Task: estimate the r2SCAN result for the orthorhombic Ta2W(001) surface in Cmcm (film thickness 9.2 Å).
Answer: DOS within ~0.2 eV of EF 0.885 states/eV per atom

Task: estimate the DD-r2SCANH result for trigonal Be4CdTe8Zn3 in P3m1.
Answer: computed width of the largest electronic gap close to EF 2.439 eV and computed HOMO-LUMO gap 2.439 eV

Q: What does r2SCAN give for neutral Ni_Mn in cubic MnNi2Zn in Fm-3m (32-atom cell, μi = μi(pure element))?
A: The defect formation enthalpy ΔHf is 0.98 eV.

Task: estimate the r2SCAN result for trigonal Au4In3Sb3 in P3m1.
Answer: DOS within ~0.4 eV of EF 0.376 states/eV per atom